First-principles data

Formula & Space group & Case & Method & Remark & Conduction-band effective mass [mₑ] & measured \\
\hline
GeSiS4 & I-4 & - & GLLB-SC & - & 0.83 & - \\
ferroelectric orthorhombic ZrO$_2$ & - & (001) plane strained biaxially by -1% & LDA & doubtful & 1.19 & - \\
cubic BaCl$_2$ & Fm$\bar{3}$m, no. 225 & - & WC & doubtful & 0.94 & - \\
LiAgS & F-43m & - & PBE+D3(BJ) & - & 0.13 & - \\
CrSr$_2$N$_3$ & P$\bar{1}$, no. 2 & pressurized to 6 GPa & r²SCAN & - & 1.27 & - \\
CdPb$_2$As$_2$ & Cmc2$_1$, no. 36 & shear strain of +4.5% between the [100] and [001] directions & PBE & doubtful & 0.35 & - \\
SnGe$_2$SiO$_8$ & Pmmm, no. 47 & - & PBE & - & 0.23 & - \\
wurtzite GaP & P63mc & - & GLLB-SC & doubtful & 0.20 & GaP (F-43m): electron mass 0.25 m_e (n-type, cyclotron mass, B along [100], pulsed-field cyclotron resonance) \\
Zn$_4$MgSeTe$_4$ & Imm2, no. 44 & +1.2% [001] uniaxial strain & PBE & - & 0.10 & - \\
α-Cs$_3$Sb$_2$Cl$_9$ & P321, no. 150 & pressurized to 2 GPa & LAK & - & 0.53 & - \\
Ge$_3$Si$_3$N$_8$ & Cc, no. 9 & (100) plane strained biaxially by +2% & PBE+D3 & - & 0.38 & - \\
Al$_2$GaInO$_6$ & R3, no. 146 & - & WC & - & 0.29 & - \\
LuInGa2O6 & R3 & -1.6% biaxial strain in the (0001) plane & PBEsol & - & 0.27 & - \\
PbSrO$_3$ & Imma, no. 74 & - & vdW-DF-cx & - & 0.42 & - \\
Sn$_2$PbSrO$_6$ & Amm2, no. 38 & +3% [010] uniaxial strain & PBE & - & 0.54 & - \\
ScGe$_2$SbTe$_5$ & P3m1, no. 156 & - & LDA & - & 0.38 & - \\
InGaZnO4 & R3m & -4.5% uniaxial strain along [0001], other dimensions held & PBEsol & - & 0.21 & unstrained InGaZnO4 (amorphous): electron mass 0.34 m_e \\
Hf$_2$SrBaO$_6$ & P4/mmm, no. 123 & - & mBJ & - & 0.57 & - \\
Ti$_3$N$_2$O$_3$ & Cm, no. 8 & (010) plane strained biaxially by -1% & r²SCAN & - & 0.96 & - \\
B3 ZnO & - & - & r²SCAN & - & 0.18 & ZnO (wurtzite, P63mc): electron mass 0.28 m_e (isotropic) \\
GeSi$_5$N$_8$ & Pm, no. 6 & - & PBEsol & - & 0.47 & - \\
Cd2SeSO8 & Pm & (001)-plane biaxial strain: -1% & PBE & - & 0.41 & - \\
K2TaNbO6 & R3m & +4.5% biaxial strain in the (0001) plane & PW91 & - & 1.57 & - \\
Al$_2$BP$_3$ & P3m1, no. 156 & fixed Ga$_2$BP$_3$ cell & r²SCAN & - & 0.35 & - \\